Computed values

With DFT-r2SCAN, we obtain for YOsB2 [Pnma] a modulus of rigidity of 136 GPa and a Young modulus of 338 GPa.

With r²SCAN+rVV10, we obtain for the Ru-Ga compound RuGa2 [Fddd] a modulus of rigidity of 104 GPa and a Young modulus of 263 GPa.

Calculations on the Ba-Au-Ga compound Ba4Au3Ga [Pmm2] with r²SCAN+rVV10 yield a modulus of rigidity of 12 GPa and a Young modulus of 32 GPa.

Calculations on In2Si2O7 [P21/c] with DFT-r2SCAN yield a modulus of rigidity of 70 GPa and a Young modulus of 182 GPa.

Calculations on HoAsO4 [I41/amd] with DFT-r2SCAN yield a modulus of rigidity of 64 GPa and a Young modulus of 168 GPa.

Calculations on Heusler AlCrFe2 with DFT-r2SCAN yield a modulus of rigidity of 82 GPa and a Young modulus of 205 GPa.

With r²SCAN+rVV10, we obtain for Bi3Se2S [P-3m1] a modulus of rigidity of 19 GPa and a Young modulus of 47 GPa.

Calculations on the lutetium indium nitride Lu3InN2 [P63/mmc] with r²SCAN+rVV10 yield a modulus of rigidity of 88 GPa and a Young modulus of 214 GPa.

With r²SCAN+rVV10, we obtain for MgAs2 [I4122] a modulus of rigidity of 20 GPa and a Young modulus of 52 GPa.

With r²SCAN+rVV10, we obtain for ZnHg2Te2S [Cmc21] a modulus of rigidity of 17 GPa and a Young modulus of 47 GPa.

Calculations on Ni4TiGeO8 [F-43m] with r²SCAN+U yield a modulus of rigidity of 81 GPa and a Young modulus of 213 GPa.

With r²SCAN+rVV10, we obtain for the potassium cadmium telluride K2Cd3Te4 [Pnma] a modulus of rigidity of 11 GPa and a Young modulus of 27 GPa.

With r²SCAN+U, we obtain for the lithium bismuth cobalt oxide Li2BiCo3O8 [P4332] (spin polarisation off) a modulus of rigidity of 78.7 GPa and a Young modulus of 199 GPa.

With DFT-r2SCAN, we obtain for Y2CO [R-3m] a modulus of rigidity of 99 GPa and a Young modulus of 241 GPa.

Calculations on the nickel silicide Ni3Si4 [R-3m] with DFT-r2SCAN yield a modulus of rigidity of 70 GPa and a Young modulus of 184 GPa.

Calculations on the Y-Mo-Ru compound Y2MoRu3 [R-3m] with r²SCAN+rVV10 yield a modulus of rigidity of 49 GPa and a Young modulus of 134 GPa.